Computed values

r²SCAN with half a core hole predicts that an O atom (neighbours Zn at 1.98 Å (which has 4 O), Zn at 1.99 Å (4 O), In at 2.24 Å (6 O), In at 2.38 Å (6 O)) in amorphous In-Ga-Zn oxide (In:Ga:Zn = 5:1:3) (defect-free, quenched sample 1, 1 eV broadening, energy scale calibrated to ZnO's measured peak) (remark: such values missed their lab check; a learned potential made the glass) has an O K-edge absorption onset at a cross section of 0.25 Mb of 531.25 eV, a centre of gravity of the oxygen K-edge X-ray absorption spectrum over 528–548 eV of 538.29 eV, a photon energy of the 1st of 3 absorption maxima at the oxygen K edge of 533.6 eV, an absorption peak position E_peak at the O K edge (peak 2 of 3) of 537.7 eV and an O K-edge absorption peak energy (3rd of 3 peaks) of 542.4 eV.